Computed values

When GaInMg3O6 (space group R3m) is calculated with r²SCAN, the bulk modulus K is 150 GPa.
When PtMg6 (space group Cmcm) is calculated with r²SCAN, the bulk modulus K is 56 GPa.